| Crystal | System | Method | Remark | Energy of the +1/0 transition level relative to the valence-band edge of GaN [eV] | EC − Et (+1/0, GaN) [eV] | ε(+1/0) − E_VBM, a-Al2SiO5 [eV] | Depth of the (+1/0) defect level below the conduction band edge of amorphous Al2SiO5 [eV] |
|---|---|---|---|---|---|---|---|
| an O vacancy near the interface of Al2SiO5 on GaN(0001) | 3.0 Å into the amorphous Al2SiO5 from interface 1, the Ga face, (0001), of GaN against Al2SiO5, at a site bonded to 1 Al + 1 Si | hybrid DFT (HSE06) | one site in one model; a metastable level; this method missed its lab check | 1.47 | 1.74 | 2.30 | 3.42 |